Formula  Space group  Case  Theory  Remark  Result
HfMnC  P-62m  -2.4% biaxial strain in the (0001) plane  DFT-LDA  -  D(E) averaged from about 0.2 eV below to about 0.2 eV above EF 0.694 states/eV per atom
Ti2Co  I4/mmm, no. 139  +2.4% axial strain along [110] at fixed cross-section  r²SCAN-L  -  D(E) averaged from about 0.2 eV below to about 0.2 eV above EF 0.805 states/eV per atom; average band velocity magnitude at EF 3.248 10⁵ m/s; spin polarization near the Fermi level -2.48 %; highest spin moment of any atom 0.865 μB
YCrPd6  P4/mmm, no. 123  -  N12  not the ground state  D(E) averaged from about 0.2 eV below to about 0.2 eV above EF 0.955 states/eV per atom; spin polarization near the Fermi level 45.34 %; highest spin moment of any atom 2.785 μB
VNi  Amm2, no. 38  -  HSE06 hybrid DFT  -  D(E) averaged from about 0.2 eV below to about 0.2 eV above EF 0.908 states/eV per atom
MgCrH6  R-3, no. 148  -  OFR2  -  D(E) averaged from about 0.2 eV below to about 0.2 eV above EF 0.102 states/eV per atom; spin polarization near the Fermi level 24.27 %; highest spin moment of any atom 2.539 μB
PbSnBi2  Fm-3m, no. 225  -  GGA-PBEsol  -  D(E) averaged from about 0.2 eV below to about 0.2 eV above EF 0.620 states/eV per atom; average band velocity magnitude at EF 10.91 10⁵ m/s
Sc2IrCoGa4  Amm2, no. 38  (001)-plane biaxial strain: +2%  GGA-PBEsol  doubtful: the average over energy may be far from the value at the Fermi level itself, and can even change the other way  D(E) averaged from about 0.2 eV below to about 0.2 eV above EF 0.655 states/eV per atom
HfNb2MoC4  C2/m, no. 12  -  DFT-LDA  -  D(E) averaged from about 0.2 eV below to about 0.2 eV above EF 0.407 states/eV per atom
CrCo3  Pm-3m, no. 221  -  BLYP  -  D(E) averaged from about 0.2 eV below to about 0.2 eV above EF 1.453 states/eV per atom; average band velocity magnitude at EF 2.111 10⁵ m/s
TiAlO3  R-3  +1.5% biaxial strain in the (0001) plane  mBEEF  -  D(E) averaged from about 0.2 eV below to about 0.2 eV above EF 0.409 states/eV per atom; spin polarization near the Fermi level 100 %; highest spin moment of any atom 0.922 μB
hexagonal Cr2N  -  +3% axial strain along [1-100] at fixed cross-section  GGA-PBEsol  -  D(E) averaged from about 0.2 eV below to about 0.2 eV above EF 1.040 states/eV per atom; total energy per atom referenced to zero strain 12.11 meV atom⁻¹; applied uniaxial stress (σ > 0 for tension) 14.06 GPa
Nb2PtAl3  R-3m, no. 166  -  r²SCAN+SOC  -  D(E) averaged from about 0.2 eV below to about 0.2 eV above EF 0.453 states/eV per atom
TiSe  P63/mmc, no. 194  at the lattice parameters of TiPo  DFT-LDA  -  D(E) averaged from about 0.2 eV below to about 0.2 eV above EF 1.349 states/eV per atom; average band velocity magnitude at EF 1.683 10⁵ m/s
CrMoRu6  P-6m2, no. 187  -  WC  -  D(E) averaged from about 0.2 eV below to about 0.2 eV above EF 1.074 states/eV per atom
YCr2Si2  I4/mmm  -2% biaxial strain in the (001) plane  r2SCAN meta-GGA  -  D(E) averaged from about 0.2 eV below to about 0.2 eV above EF 0.382 states/eV per atom; highest spin moment of any atom 2.451 μB
Ti3Sn5  Pmmm, no. 47  -  r2SCAN meta-GGA  -  D(E) averaged from about 0.2 eV below to about 0.2 eV above EF 0.572 states/eV per atom
ordered NiSi0.5Ge0.5  Fm-3m, no. 225  P = 12 GPa  optB88-vdW  -  D(E) averaged from about 0.2 eV below to about 0.2 eV above EF 0.387 states/eV per atom; average band velocity magnitude at EF 6.551 10⁵ m/s
CrMoIr2  P2/m, no. 10  -  r2SCAN meta-GGA  -  D(E) averaged from about 0.2 eV below to about 0.2 eV above EF 0.768 states/eV per atom
WAs  Pnma, no. 62  -  r2SCAN meta-GGA  -  D(E) averaged from about 0.2 eV below to about 0.2 eV above EF 0.401 states/eV per atom
CaYZn2Ga4  Amm2, no. 38  -  GGA-PBEsol  -  D(E) averaged from about 0.2 eV below to about 0.2 eV above EF 0.346 states/eV per atom
Co2Zn2AlSn  Amm2, no. 38  -  GGA-PBEsol  -  D(E) averaged from about 0.2 eV below to about 0.2 eV above EF 0.527 states/eV per atom
ScGe2  Cmcm  +3.38% shear strain between [100] and [001]  r2SCAN meta-GGA  -  D(E) averaged from about 0.2 eV below to about 0.2 eV above EF 0.381 states/eV per atom; total energy per atom referenced to zero strain 5.658 meV atom⁻¹; shear stress component 2.919 GPa
ZrFeRhGa  F-43m, no. 216  -  r2SCAN meta-GGA  -  D(E) averaged from about 0.2 eV below to about 0.2 eV above EF 0.102 states/eV per atom; Voigt–Reuss–Hill shear modulus 100.1 GPa; VRH-averaged elastic modulus E 256.4 GPa; elastic constant C11 320.5 GPa; elastic constant C12 131.5 GPa; elastic constant C44 104.0 GPa
ZrSeTe  P3m1, no. 156  -  rev-vdW-DF2  -  D(E) averaged from about 0.2 eV below to about 0.2 eV above EF 0.258 states/eV per atom; average band velocity magnitude at EF 3.814 10⁵ m/s; energy relative to the P1 phase -6.13 meV atom⁻¹
MoPt5Cu4  P4/mmm, no. 123  (001) biaxial strain, ε∥ = +2%, ε⊥ = 0  SOGGA  -  D(E) averaged from about 0.2 eV below to about 0.2 eV above EF 0.856 states/eV per atom
Pt2Pd5  C2/m, no. 12  -  DFT-LDA  -  D(E) averaged from about 0.2 eV below to about 0.2 eV above EF 2.029 states/eV per atom
HfNi2Al5  I4/mmm  -1.5% biaxial strain in the (001) plane  HSE12s  -  D(E) averaged from about 0.2 eV below to about 0.2 eV above EF 0.214 states/eV per atom
TiTaRe4  F-43m, no. 216  at the lattice parameters of TiTaCr4  SOGGA  -  D(E) averaged from about 0.2 eV below to about 0.2 eV above EF 0.864 states/eV per atom
Ag2InBi3  Amm2, no. 38  (001)-plane biaxial strain: +1%  r2SCAN meta-GGA  -  D(E) averaged from about 0.2 eV below to about 0.2 eV above EF 0.398 states/eV per atom
HfCo2Ni2Al3  P-4m2  on the lattice of HfCo2Ni2Ga3  r2SCAN meta-GGA  -  D(E) averaged from about 0.2 eV below to about 0.2 eV above EF 0.727 states/eV per atom
Pb3Zn2SeTe4  R3m, no. 160  -  GGA-PBEsol  -  D(E) averaged from about 0.2 eV below to about 0.2 eV above EF 0.104 states/eV per atom
D019 Ti3Sn  P63/mmc  -  v2-sregTM  doubtful: the average over energy may be far from the value at the Fermi level itself, and can even change the other way  D(E) averaged from about 0.2 eV below to about 0.2 eV above EF 1.081 states/eV per atom